Calculated properties

## reaction Hf(NH3)CpCl3* → Hf(NH3)CpCl2* + Cl* on Hf/N-terminated HfN(100)
RPBE//rev-vdW-DF2 results
remark: an adsorbate's ring lies on the surface, and has nearly left its metal
activation barrier relative to the adsorbed reactant: 0.65 eV

## gas-phase dissociative ionization e⁻ + Co(MeCp)(C4H6) → Co(MeCp) + 1,3-C4H6⁺ + 2 e⁻, ligand: butadiene
ωB97M-V//ωB97X-D3(BJ) results
remark: not checked against measurements
0 K thermochemical threshold energy: 11.04 eV

## single iridium atom on the (100) face of iron
transition-state theory on RPBE results
remark: the same calculation in r2SCAN+rVV10 missed its lab check on barriers; the prefactor is assumed, and may be tenfold off
per-path rate constant for adatom exchange with a surface atom at 25 °C: 0.00017 s⁻¹
per-path rate constant for adatom exchange with a surface atom at 100 °C: 0.45 s⁻¹
per-path rate constant for adatom exchange with a surface atom at 250 °C: 3900 s⁻¹
per-path rate constant for adatom exchange with a surface atom at 400 °C: 650000 s⁻¹

## monoclinic (P21/c) Hf0.5Zr0.5O2 with Er on 6.25% of the cation sites and compensating vacancies on 1.56% of the O sites, clamped to the polar phase's (111) plane at +2% biaxial strain, in its own lowest orientation, one quasi-random Hf15Zr15Er2O63 cell
HSE06 on r2SCAN+rVV10 geometries results
remark: not checked against measurements; 4f levels left out
HOMO offset relative to the polar Pca2_1 film, with levels aligned at the anions: -0.17 eV
conduction-band offset relative to the polar Pca21 film (anion-aligned): 0.10 eV

## F adsorbed on clean AlN(101̄0), coverage 4.3 nm⁻², 0.93 nm² slab cell
rev-vdW-DF2//r2SCAN+rVV10 results
remark: a rebuilt layer, which a real surface needn't reach
ΔE_vac vs. the unmodified surface (referenced to the potential deep in the slab): 1.85 eV

## restructured form of amorphous Al₂O₃ with F, recoil ejection of O from the surface, O bonded to 2 Al atoms of the slab and 2.28 Å lower than the highest atom, initial velocity along the outward normal, 1.11 nm² supercell, T = 0 K
r2SCAN+rVV10 on r2SCAN geometries results
remark: not checked against measurements; a learned potential made the glass
ΔE for removal of neutral O to infinity (all atoms frozen): 9.25 eV

## two-atom system of uncharged Re and Ir in free space, putative electronic ground state
scalar-relativistic r2SCAN results
HOMO energy at 1 Å: -4.24 eV
HOMO energy at 1.1 Å: -4.47 eV
HOMO energy at 1.2 Å: -4.18 eV
HOMO energy at 1.3 Å: -3.55 eV
HOMO energy at 1.4 Å: -3.60 eV
HOMO energy at 1.5 Å: -3.65 eV

## a free-standing (100) film of 6 cation layers cut from polar orthorhombic (Pca21) Hf0.5Zr0.5O2, polar axis c, Hf and Zr in alternate planes, 1×2 cell, bare, doped with 2 In for Hf and 1 O vacancy per 51 Å² cell, dopants in the middle layers
r2SCAN on r2SCAN+rVV10 geometries results
remark: not checked against measurements; the doped film is only metastable; includes a rearrangement of a face; its sign can depend on which middle layer the dopants took
vacuum-level shift on doping at the face where the level was initially higher minus that at the face where it was initially lower: -0.38 eV

## a-C:H (36 at.% H, C₉₆H₅₄), reaction C=C + HBr → C(Br)-CH of one molecule with one C=C bond, at one 1.34 Å bond picked as typical, with the attacked C bonded to 1 H and 2 C, and the double bond's other C to 3 C at angles of 113° and 127° to the bond, in the product
r2SCAN+rVV10 results
remark: the glass is a bond-switching model
net Bader charge of the carbon atom under attack: 0.00 e
AIM charge on the double bond's other C: 0.00 e
q_Bader(Br of the molecule): -0.15 e
Bader charge on the transferred H atom: 0.06 e

## monolayer MoS₂ capped with amorphous HfO₂, Cl on S's site with added H (charge 0; spin moment 2 μB; 0.5 Å into the monolayer MoS2 from the interface; nearest its centre are Cl at 1.3 Å, H at 1.3 Å and O at 1.9 Å) in a stack
PBEsol on HSE06+D3(BJ) geometries results
remark: atoms' shifts narrowly missed their lab check; one small model of the interface
initial-state ΔBE(S 2p) due to the defect (single atom, lower ΔBE of 2 site types 4.2 Å from defect center): -0.32 eV
initial-state S 2p BE shift due to the defect for the atom with the higher of 2 distinct values 4.2 Å from its center: -0.25 eV
defect-induced O 1s core-level binding-energy shift without final-state effects, for an individual atom 4.3 Å from the defect centre: 0.23 eV
defect-induced S 2p core-level binding-energy shift without final-state effects, for an individual atom 4.4 Å from the defect centre: -0.29 eV
defect-induced O 1s core-level binding-energy shift without final-state effects, for an individual atom 4.5 Å from the defect centre: 0.16 eV

## Ta₆₀Ti₁₅N₂₅ (amorphous), generated by melt quenching
GGA-PBEsol results
remark: a learned potential made the glass
mass density ρ: 13.6 g/cm^3

## non-crystalline In–Ga–Zn oxide with [In]:[Ga]:[Zn] = 1:2:1, Ga atom (bonded to 4 O; to 5 O without the defect; 4.00 Å from the defect) at an O vacancy holding one H (charge -1; as H on metal; the missing O was bonded to 2 Ga and 1 Zn; nearest metals Ga at 1.4 Å, Ga at 2.1 Å, Zn at 2.6 Å, Ga at 2.9 Å and Ga at 3.1 Å)
HSE06 on r2SCAN geometries results
remark: such values missed their lab check; a learned potential made the glass; it may ionize in a larger cell; metals trap two of the electrons, and in HSE06 such forms are almost never as stable as charge +1
quadrupole interaction constant C_Q of the ⁷¹Ga nucleus: 15.5 MHz

## In-Ga-O in the amorphous phase (In:Ga at. ratio 1:5), Ga atom (bonded to 4 O at 1.83 to 1.92 Å), melt-quench model no. 4, without defects
HSE06 on r2SCAN geometries results
remark: such values missed their lab check; a learned potential made the glass
quadrupole interaction constant C_Q of the ⁷¹Ga nucleus: 27.9 MHz

## non-crystalline In–Ga–Zn oxide with [In]:[Ga]:[Zn] = 1:3:6, Zn atom (bonded to 4 O; 2.29 Å from the defect) at an O vacancy with one H 4.2 Å away (charge -1; as H on metal; the missing O was bonded to 1 Ga and 3 Zn; the metals nearest to the vacant site are Zn at 1.4 Å, Zn at 1.4 Å, Zn at 1.6 Å, Zn at 3.4 Å and Zn at 3.4 Å)
LAK on r2SCAN geometries results
remark: such values missed their lab check; a learned potential made the glass; metals trap two of the electrons, and in HSE06 such forms are almost never as stable as charge +1
⁶⁷Zn C_Q: 19.0 MHz

## interstitial N near the interface of SiO2 on Si3N4, 1.2 Å into the amorphous SiO2 from interface 1, bonded to 1 N at charge +3, bonded to 3 Si at charge -3
HSE results
remark: one site in one model; its rebonding leaves an atom further out short of a bond
total spin magnetization in charge state +3: 0.00 Bohr magnetons
shortest interatomic distance from the N atom to a bonded neighbor, N, charge state +3: 1.088 Å
IAO charge on the nitrogen atom (q = +3): 0.22 e

## fluorinated ZnO(101̄0) surface of wurtzite, 11.9 F per nm², surface Zn atom (bonded to O and 2 F, and to N of the adsorbate; 0.2 Å below the adsorbate-free surface's top heavy atom) beside intact adsorbed pyridine, coverage = 0.75/nm2
r2SCAN+rVV10 results
remark: the surface is metastable, as it has a lower form; a bond of the surface opens
bonded Zn–O distance: 1.89 Å
shortest Zn–F bond: 1.93 Å
d_max(Zn–F): 1.97 Å
surface–adsorbate Zn–N bond length: 2.01 Å